Simulation summary

orthorhombic perovskite cesium europium tribromide by DFT-PBE -> density 4.19 g/cm³, energy above competing phases -19 meV/atom, cohesive energy 3.34 eV/atom